Cs2CdGeO4 in I-4 was studied in MACE-MPA-0 (machine-learned potential), where its enthalpy of formation equals -1.68 eV/atom.